With r2SCAN+U, we obtain for CuMgFeF6 (space group P42nm) a maximum spin moment within an atomic sphere of 3.57 μB and an energy difference E_non-AM − EAM between the most stable non-altermagnetic and altermagnetic orders of -14 meV per magnetic atom.

Calculations on Ni3P (space group I-4) with r²SCAN yield an elastic modulus c16 of -3.0 GPa.

Calculations on La12Ni6Al (space group Im-3) with r²SCAN yield a La 5d partial density of states at the Fermi level per eV per La atom of 0.99, a La 4f partial density of states at the Fermi level per eV per La atom of 0.10, a Ni 3d partial density of states at the Fermi level per eV per Ni atom of 0.25 and an Al 3p partial density of states at the Fermi level per eV per Al atom of 0.38.

Calculations on CsNbF6 (space group R-3) with r²SCAN yield a number of electrons in occupied 5p states per Cs atom of 6.0, an occupied Cs 5p band centre relative to the VBM of -3.03 eV, a number of electrons in occupied 4d states per Nb atom of 2.2, an occupied Nb 4d band centre relative to the VBM of -2.60 eV, a number of electrons in occupied 2p states per F atom of 5.5 and an occupied F 2p band centre relative to the VBM of -1.05 eV.

Calculations on C13H11ClO4 (space group P-1) with r2SCAN+rVV10 shifted to the HSE06 gap yield a refractive index in the long-wavelength limit of 1.80, an ion-clamped dielectric constant of 3.25, an index of refraction at 589 nm of 1.88, a Δn(λ → ∞) of 0.410, a birefringence at a wavelength of 589 nm of 0.522 and an Abbe's number of 13.

Calculations on ZrRu3Al2 (space group P4/mmm) with r²SCAN yield a nearest-neighbour bond length d(Ru–Al) of 2.62 Å and a nearest-neighbour bond length d(Zr–Ru) of 2.74 Å.

Calculations on FeCoNi4 (space group P21/m) with r2SCAN with spin–orbit coupling yield a magnetocrystalline anisotropy constant of 0.14 MJ/m³, a magnetocrystalline anisotropy (MCA) of 0.0093 meV per magnetic atom, a μ₀H_K of 0.26 T, a dimensionless magnetic hardness (κ) of 0.31, a theoretical maximum energy product of 225 kJ/m³ and a spin part of the magnetisation of 1.36 T.

Calculations on K4LiPu3O12 (space group P1) with r2SCAN+U yield a saturation magnetization of 0.19 T.

With r2SCAN with spin–orbit coupling, we obtain for Sr4O(SeO3)Se2 (space group Pm) a SOC-induced valence-band spin splitting of 8 meV, a valence-band spin-splitting constant of 0.06 eV Å and a CB spin splitting of 0.00 meV.

Calculations on RbSn2VBr8 (space group P-1) with HSE06 yield a magnitude of the largest V magnetic moment within atomic spheres of 1.84 μB.

Calculations on Mn2ZrWO8 (space group Cmmm) with r2SCAN+U yield an energy above the convex hull of 58 meV per atom and a density ρ of 6.15 g/cm^3.

Calculations on LiSr2CuN2 (space group P42/mnm) with HSE06 yield a calculated band gap of 1.32 eV.